DFT results

| Compound | Case | Functional | Remark | Result |
|---|---|---|---|---|
| regular network Si-O bond near the interface of a-SiO₂ with an a-Al₂O₃ overlayer | 0.4 Å into the amorphous Al2O3 from interface 1, total charge 0, reaction: among the atoms of Si-O + a free H atom, a step that breaks Al-O, Al-O and Al-O and forms Al-O and O-H | HSE06 | one path at one site in one model; not checked against measurements | energy of the initial state relative to the neutral site alone and a free H atom 0.06 eV; energy of the final state relative to the neutral site alone and a free H atom 0.92 eV |
| oxygen vacancy close to the Si(001)–SiO₂ interface in structural model 3 | 5.7 Å into the amorphous SiO2 from interface 1, total charge 0, reaction: Si-Si + a free H atom → Si• + H-Si, or a bridge of H | RPBE | one path at one site in one model; the start is hardly a minimum; not checked against measurements | energy of the initial state relative to the neutral site alone and a free H atom 0.12 eV |
| V_O near the SiO₂/GaN interface on the polar faces of GaN | 1.1 Å into the amorphous SiO2 from interface 2, the N face, (000-1), of GaN against SiO2, total charge 0, reaction: Si-Si + a free H atom → Si• + H-Si, or a bridge of H | r2SCAN+rVV10 | one path at one site in one model; not checked against measurements | energy of the initial state relative to the neutral site alone and a free H atom -0.15 eV; energy of the transition state relative to the neutral site alone and a free H atom 0.32 eV; energy of the final state relative to the neutral site alone and a free H atom -1.33 eV |